Calculated properties

Calculations on Mg diffusing along a symmetric Σ5 (310)[001] tilt boundary in BCC molybdenum with PBEsol (remark: the same calculation in r2SCAN missed its lab check; may depend on the cell's width) yield a [001] diffusion activation energy, migration plus any defect formation of 2.88 eV, a [1-30] diffusion activation energy, migration plus any defect formation of 2.88 eV, an activation energy difference relative to bulk diffusion, along the easiest direction of -1.27 eV and an effective boundary activation energy with segregation, Qgb + E_seg, minus the bulk activation energy (lowest-Q direction) of -1.46 eV.